crystal & space group & case & theory & remark & result \\
\hline
solid Pt(C8H5F3NO)2 (C8H5F3NO has SMILES [O-]C(=Cc1ccccn1)C(F)(F)F) & - & molecular crystal, space group P-1, 2 formula units per primitive cell & r²SCAN-D4//rev-vdW-DF2 & the same calculation in rev-vdW-DF2 missed its lab check on differences between like compounds; melting and decomposition are ignored; this method overstates metal-organics' vapor pressures, on average over tenfold & log10 of the vapor pressure in Pa at 25 °C -6.5; log10 of the vapor pressure in Pa at 150 °C 0.6; log10 of the vapor pressure in Pa at 200 °C 2.4; log10 of the vapor pressure in Pa at 250 °C 3.9; subl. temp. (VP = 1 mmHg) 464 K \\
a shorted capacitor of polar (Pca21) HfO2 (001) between W(110) electrodes & - & 8 cation planes thick, bcc W strained to fit the film, abrupt single-domain model, polarization counted from cubic fluorite, with 1 O removed for each outermost cation at its top interface & r²SCAN+rVV10 & not checked against measurements & change in mean electron barrier of both interfaces on polarization reversal (Pup − P_down) -0.89 eV; [E(P↑) − E(P↓)]/A 0.59 J/m^2; top-contact voltage for zero energy difference between opposite polarizations, to linear order -0.56 V \\
unsupported (100) nanosheet comprising 6 cationic layers of antipolar Pbca-Hf0.5Zr0.5O2 & - & indexed on a 10.0 × 5.2 × 5.1 Å cell, Hf and Zr in alternate planes, with 1 × (O replaced by NH) on each face per 27 Å² cell & HSE06 on r²SCAN+rVV10 geometries & not checked against measurements; the bare film is only metastable & ΔE_rxn of the bare slab with NH3, evolving H2O, per O exchanged for NH (negative if exothermic) 1.113 eV \\
O at an interstitial site in amorphous InGaZnO4 formed by cooling at 270 K/ps & - & - & r2SCAN & a learned potential made the glass; not checked against measurements, and a related check on crystals missed & σ[ε(0/-2) − EV] over sites 0.20 eV \\
β-silicon nitride & - & boron on the silicon site neighboring phosphorus on the silicon site (BSi–PSi), charge +1, C1 symmetry, local vibrational mode: the 2nd highest of 2 found about its light atoms, in a phonon gap & r2SCAN & the defect has a further local mode, which wasn't calculated; may lie within the host's longitudinal optical band & fraction of the mode's kinetic energy on one N atom 1.65 Å from the defect P atom 0.31; fractional contribution of the defect's phosphorus atom to the kinetic energy of the mode 0.08; fraction of the mode's kinetic energy on a nearby Si atom 0.07; fractional contribution of the defect's boron atom to the kinetic energy of the mode 0.06; fraction of the mode's kinetic energy on one N atom 1.66 Å from the defect P atom 0.06; fraction of the mode's kinetic energy on one N atom 1.68 Å from the defect B atom 0.06 \\
the reaction Ru(dmpd)2* → Ru(dmpd)* + dmpd* on Ru(0001) precovered with 7.5 O per nm² & - & 1.59 nm² cell, dmpd: 2,4-dimethylpentadienyl & harmonic transition-state theory on RPBE//rev-vdW-DF2 & the barrier may be far too high, as the path may not begin at the reactant's lowest pose; DFT didn't follow the whole path; the saddle is mainly another motion than the bond's breaking; may be too fast, as any rise to the separated fragments isn't counted; the reactant is unbound in this method, so this means little & base-10 logarithm of the forward reaction rate constant in s⁻¹ at 200 °C -6.6; base-10 logarithm of the forward reaction rate constant in s⁻¹ at 300 °C -3.1; base-10 logarithm of the forward reaction rate constant in s⁻¹ at 400 °C -0.7 \\
gold & Fm-3m & substitutional scandium atom (ScAu) & RPBE on r²SCAN geometries & not checked against measurements & Sc defect formation energy (reference: elemental bulk Sc) -2.31 eV \\
Ca,W-codoped polar orthorhombic HfO2 (Pca2₁) with 3.12% Ca and 3.12% W on the cation sites & - & stress-free, one quasi-random Hf30CaWO64 cell & PBEsol & not checked against measurements & mean optical dielectric constant 5.20 \\
gaseous Si2H5 & - & name: disilanyl radical & binary-encounter-Bethe (BEB) theory on Hartree-Fock orbitals with an ωB97M-V threshold & this method missed its lab check & peak electron-impact total ionization cross section (TICS) 8.91 Å² \\
gas-phase oxidative addition Rh(EtCp)(CO) + H2O → RhH(EtCp)(OH)(CO) & - & - & ωB97X-D3(BJ) & - & d(O–H) of the broken bond in the product 2.46 angstrom; Mayer's bond order for the ruptured oxygen-hydrogen bond in the reaction product 0.00; interatomic distance R(Rh-O) of the newly created bond in the product 2.01 angstrom; BO_Mayer(Rh–O) of the new bond in the product 0.80; interatomic distance R(Rh-H) of the newly created bond in the product 1.55 angstrom; BO_Mayer(Rh–H) of the new bond in the product 0.86 \\
amorphous HfO2 surface model (OH coverage = 6.7 nm⁻²) & - & band of the bend of OH bonded to Hf (one mode per cell) at the reacting site before the step O-H* + MoO2Cl2 → O-MoO2Cl* + HCl, 1.2 nm² cell & PBEsol & not checked against measurements; one small patch, and a learned potential made the glass & out-of-plane IR intensity per cell 8.5 km/mol \\
O vacancy with added N near the SiO2/Si(001) interface (model 2) & - & 0.8 Å into the Si from interface 1 & HSE06 & one site in one model; includes a wider rearrangement of the stack; its depth differs with its charge; not checked against measurements & passivation energy E_pass vs. molecular N2 (EF = Ev + Eg/2 of Si, exothermic if negative) -0.81 eV; ΔE_pass (from NH3, 3/2 H2 released, EF at Si midgap, negative if exothermic) 0.31 eV \\
reaction Ni(CH2CHCH2)(Cp)* → Ni(Cp)* + CH2CHCH2* on Si-terminated NiSi2(111) precovered with 2.6 N(CH3)2 per nm² & - & 1.15 nm² cell & harmonic transition-state theory on rev-vdW-DF2 & this method missed its lab check on clean surfaces' barriers; may be too fast, as any rise to the separated fragments isn't counted & base-10 logarithm of the forward reaction rate constant in s⁻¹ at 200 °C 10.2; base-10 logarithm of the forward reaction rate constant in s⁻¹ at 300 °C 10.8; base-10 logarithm of the forward reaction rate constant in s⁻¹ at 400 °C 11.2; log10 of the unblocked reaction probability per gas-surface encounter at 300 °C (no blocking by the layer) 0.0 \\
hydrogen-terminated 4H-SiC(000-1) with one C-H bond per top-layer C atom & - & etch step H(g) → H (on the site's own C), with the surface's Si-C (the named bond) parted, which frees CH4 (the first reaction of H• near the C-Si back bond of (*Si)CH3; once the site has reacted with 2 H2), 0.98 nm² cell & rev-vdW-DF2//r²SCAN+rVV10 & r2SCAN+rVV10 missed its lab check on barriers; another bond may react more easily; on the hexagonally stacked one of this polytype's two terraces; semilocal DFT tends to lower or remove radicals' barriers & activation energy from the adsorbed state 0.16 eV; TS energy relative to isolated reactants 0.05 eV; activation energy of the reverse reaction 2.90 eV; overall reaction barrier, taken as the greatest climb from any state to one after it 0.16 eV \\
uncovered (110) face of molybdenum & - & C atom (bonded to H, 2 C and Ru, and to Mo of the surface) of intact adsorbed Ru(EtCp)2, coverage 0.89 per nm² & r²SCAN ΔSCF on r²SCAN+rVV10 geometries & its lab check passed, but had no case like this; partly dissociated, with a bond stretched by over 18% & C 1s core-level binding energy relative to EF (calibrated against one experimental peak) 284.18 eV \\
clean rutile SnO2(110) slab & - & ordered monolayer of the carboxylic acid C9H18O2 (R-COOH → RCOO* + H*, R = octyl, H* on a surface anion), 4.66 molecules per nm², 2 per cell & rev-vdW-DF2 & sensitive to the slab's thickness; not every molecule is bonded to the surface; protons moved, so the layer isn't quite the equation's product & number of gauche defects in the tails 0 per cell; mean number of surface anchoring bonds 1 per molecule; average adsorbate–substrate bond length d(O–Sn) 2.17 angstrom \\
the aqueous conversion of [VF5(H2O)]⁻ (octahedral, doublet) to [VF5]⁻ (trigonal bipyramidal, doublet) & - & balanced by liquid water & PBE0-D3(BJ)/SMD//B3LYP-D4 with no outer waters & not checked against measurements & ΔG⦵ at 25 °C 7.9 kJ mol⁻¹ \\
ferroelectric LN & - & iron on the niobium site (FeNb) & HSE06 & a less sure level; less sure for a partly filled d or f shell; an unsure finite-size correction; the host's gap is unsure; this method missed its lab check & (+6/+4) transition level above the valence band 0.98 eV; (+6/+4) transition level below the conduction band 4.15 eV \\
In-Ga-O in the amorphous phase (In:Ga at. ratio 2:1) & - & In atom (bonded to 5 O; 3.85 Å from the defect) at an O vacancy (charge +2; the missing O was bonded to 2 In and 1 Ga; nearest metals Ga at 2.0 Å, In at 2.2 Å, In at 2.6 Å, In at 3.0 Å and Ga at 3.4 Å) & r2SCAN & such values missed their lab check, which had only other elements; a learned potential made the glass & C_Q (e²qQ/h) of ¹¹⁵In -118 MHz; asymmetry parameter η of the electric field gradient tensor 0.73 \\
a-InGaZnO (In:Ga:Zn = 3:1:1) & - & In atom (bonded to 6 O; 3.88 Å from the defect) at an O vacancy (charge +2; the missing O was bonded to 4 In; nearest metals In at 2.2 Å, In at 2.6 Å, In at 2.7 Å, In at 3.1 Å and In at 3.6 Å) & LAK on r²SCAN geometries & such values missed their lab check, which had only other elements; a learned potential made the glass & C_Q (e²qQ/h) of ¹¹⁵In 167 MHz \\
a-InGaZnO (In:Ga:Zn = 1:3:2) & - & O atom (bonded to 2 Ga and 2 Zn; 3.24 Å from the defect) at an O vacancy (charge +2; the missing O was bonded to 1 In, 1 Ga and 2 Zn; nearest metals Ga at 1.9 Å, Zn at 2.3 Å, Zn at 2.3 Å, In at 2.8 Å and Zn at 3.4 Å) & r2SCAN & such values missed their lab check; a learned potential made the glass & NQCC C_Q for ¹⁷O 2.75 MHz; asymmetry parameter η of the electric field gradient tensor 0.85 \\
SiH4* + I* → SiH3* + HI* on Si-terminated Mo3Si(110) with an I precoverage of 5.9 per nm² & - & 1.35 nm² cell & optB88-vdW//rev-vdW-DF2 & not checked against measurements; an adsorbed state may be short-lived & reaction energy at infinite separation of the adsorbed species 0.57 eV \\
wurtzite gallium(III) nitride & - & aluminum on the gallium site neighboring cadmium on the gallium site (AlGa–CdGa), charge -1, atom: N with 1 Al at 1.84 Å, 2 Ga at 1.90 to 1.91 Å and 1 Cd at 2.19 Å, 1.8 Å from the defect & r²SCAN ΔSCF & such values missed their lab check & N 1s binding energy shift with respect to the pristine bulk -1.14 eV; initial-state component of the nitrogen 1s XPS chemical shift, referenced to the defect-free host -1.23 eV; final-state contribution to the N 1s core-level shift relative to the perfect crystal 0.09 eV \\
the gas-phase dissociative ionization e⁻ + InMe2(iPr-amd) → InMe(iPr-amd) + CH3⁺ + 2 e⁻ & - & iPr-amd: N,N'-diisopropylacetamidinato & ωB97M-V//ωB97X-D3(BJ) & not checked against measurements & thermodynamic energy threshold E_thr at 0 K 12.58 eV \\
alpha-cristobalite SiO2 (101) surface carrying 4.9 × 10¹⁴ single silanols/cm² & - & band of the Si-O stretch of OH bonded to Si (mixed with the bend of OH bonded to Si; motion of the slab's own bonds; the 2nd highest in wavenumber of 3 such; 3 modes per cell) at the reacting site after the step O-H* + SiPh(OMe)3 → O-SiPh(OMe)2* + MeOH, 1.6 nm² cell & PBEsol & another conformer than in r2SCAN+rVV10; the product may have lower forms & avg. bond length (stretching bonds) 1.632 angstrom \\
aqueous-phase [Cu(C6H5O)(H2O)] & - & linear, singlet, ligand bound by 1 phenolic O; ligand, in any protonation state: phenolate & ωB97M-V/SMD//B3LYP-D4 with no outer waters & - & Wiberg bond order from Cu to the ligand's phenolic O 0.28; Cu–OH2 Wiberg bond index 0.19 \\
gaseous WBr3Cl2 & - & - & ωB97M-V//ωB97X-D3(BJ) & - & ground-state multiplicity 2 \\
a (110) superlattice of perovskite SrTiO3 and SrZrO3 & - & 1 and 3 cation planes in turn, stress-free, space group P21, pseudocubic axes a ≤ b, single domain at 0 K and fixed strain & r²SCAN+rVV10 with PBEsol's Born charges and ε∞ & not checked against measurements; the cell is polar, so this may be a frozen ferroelectric's response; omits the quantum motion that keeps real SrTiO3 non-polar & lowest principal static k-value 30.7; principal static dielectric constant ε2 (ε1 ≤ ε2 ≤ ε3) 39.1; ε_static (largest eigenvalue) 44.5 \\
amorphous La2Si2O7 network & - & one Ne atom, at one cell's bottleneck, centred 1.87 Å from the nearest atom of the undisturbed glass, closest contact Ne to O 2.37 Å, at the transition state & r²SCAN+rVV10 & a learned potential made the glass; bonds of the glass change; the gas only turns or shifts at the saddle; the top is approximate, as no saddle converged & highest harmonic normal-mode frequency of the gas species with the glass network fixed 310 cm^-1; 2nd highest harmonic normal-mode frequency of the gas species with the glass network fixed 200 cm^-1 \\
Si(100)-(2×1), with one Br on each dimer atom & - & etch step (*Si)2SiBr2 + HBr(g) → (*Si)SiBr3 + *SiH (HBr breaking the Si-Si back bond; once the site has reacted with 1 Br2), 1.18 nm² cell & RPBE//r²SCAN+rVV10 & r2SCAN+rVV10 missed its lab check on barriers; a higher saddle may lie on the way; a lower path may exist; includes the strain of a crowded layer; one ligand starts as a bridge to another atom; other bonds change too; the saddle covers only a later part of the step & activation energy from the adsorbed state 3.12 eV; transition state energy with respect to the separated reactants 3.20 eV; overall activation barrier (maximum energy increase from any state to a subsequent one) 3.20 eV \\
oxygen loss from adsorbed MoO2Br2 (MoO2Br2* → MoOBr2* + O*) on the Mo/Si-terminated (110) slab of tetragonal MoSi2 & - & - & r²SCAN+rVV10//rev-vdW-DF2 & this method puts whole depositions too far uphill & reaction energy at infinite separation of the adsorbed species -0.44 eV \\
reaction Ti(CH3CH(CH3)O)4* → Ti(CH3CH(CH2)O)(CH3CH(CH3)O)3* + H* on Si/Ti-terminated Ti5Si3(0001) & - & - & harmonic transition-state theory on optB88-vdW//rev-vdW-DF2 & the same calculation in rev-vdW-DF2 missed its lab check on barriers; the program warned about an electronic state & base-10 logarithm of the forward reaction rate constant in s⁻¹ at 200 °C 4.9; base-10 logarithm of the forward reaction rate constant in s⁻¹ at 300 °C 6.2; base-10 logarithm of the forward reaction rate constant in s⁻¹ at 400 °C 7.2; log10 of the site-normalized backward rate constant in s⁻¹ at unit coverages, 300 °C -4.8; log10 of the reaction probability per gas-surface collision at 300 °C 0.0 \\